Simulation summary

* SrPd7 (Fm-3m): DFT-HSE06 calculated band gap 0.00 eV
* Zn2SnTl2Te4 (C2/m), keeping the Cs2SnZn2Te4 lattice: PET-MAD-S 1.6 (machine-learned potential) (remark: without LO-TO splitting) highest zone-center phonon frequency 171 cm-1
* Mg4S2SeTe (P4mm): AM05 calculated band gap 1.26 eV
* RhVGe (F-43m): DFT-HSE06 calculated band gap 1.36 eV